Calculations on monoclinic Ga$_{4}$NAsPSb [C2, monoclinic] with PBEsol+D3(BJ) (remark: doubtful: it includes the strain energy of another functional's geometry) yield an enthalpy of mixing ΔH$_{mix}$ from the I$\bar{4}$2m end members Ga$_{4}$NAs$_{2}$Sb and Ga$_{4}$NP$_{2}$Sb of -0.538 meV per atom.